First-principles data

Calculations on CrMnO3 (P-1, No. 2) with r²SCAN+U yield a mean atomic volume of 10.0 Å3/atom.